{"compound": "Ag1 Cu2 Na1 O4", "space_group": "C2/m", "system": "temperature: 300", "method": "Boltzmann equation in r2SCAN+U", "mean lattice thermal conductivity at 300 K by the Boltzmann equation in r2SCAN+U [W/(m K)]": 10.81, "lattice thermal conductivity in r2SCAN+U at 300 K in the worst direction [W/(m K)]": 2.18, "ratio of the lattice thermal conductivity in r2SCAN+U at 300 K in the best direction to that in the worst": 12.4, "mean width of the phonons, as a share of their frequency, in r2SCAN+U at 300 K [%]": 2.2, "share of the lattice thermal conductivity that is tunnelling between modes at 300 K by the Boltzmann equation in r2SCAN+U [%]": 2.41}
{"compound": "O10 Sn3 Ti2", "space_group": "Cmm2", "method": "HSE06", "volume [Å³ per atom]": 11}
{"compound": "F9 Nb7 O12", "space_group": "R-3", "method": "r²SCAN", "bulk modulus [GPa]": 124}
{"compound": "N3 Sc4", "space_group": "R-3m", "method": "r²SCAN", "energy of formation [eV per atom]": -1.9}